DFT results

[r2SCAN] LiCrUS4 in Imma: E_form = -1.48 eV atom⁻¹
[r2SCAN] Rb3AuGe4 in Pmmn: germanium 4p occupation number per atom = 2.9, Ge 4p-band center vs. VBM (occupied states) = -2.01 eV
[r2SCAN+U shifted to the HSE06 gap] TlTi2F7 in Cmmm: n (E ∥ a, λ = 589 nm) = 1.71, refractive index along the b axis at 589 nm = 1.68, refractive index at 589 nm for light polarized along c = 1.68
[r2SCAN] La6Ga11TaO28 in C2: V/N = 13.1 Å³/atom
[r2SCAN] Sr3Rh3As2 in Pnma: V/N = 22.6 Å³/atom
[HSE06] FrZn4P3 in P4/mmm: calculated Eg (direct) = 0.85 eV, calculated energy gap including spin-orbit interaction = 0.81 eV, calculated lowest direct bandgap including spin-orbit interaction = 0.81 eV
[r2SCAN] Cu2MgO4 in I41/amd: energy above the convex hull = 46 meV atom⁻¹, atomisation energy per atom = 4.23 eV atom⁻¹, volumetric mass density = 4.55 g cm⁻³
[r2SCAN+U] Ag2Mn(BO3)2 in R-3: B/G = 3.30, speed of sound (longitudinal) = 5.71 km s⁻¹, vt = 2.65 km s⁻¹, average speed of sound = 2.99 km s⁻¹, θD = 406 K, κph,min = 1.3 W/m-K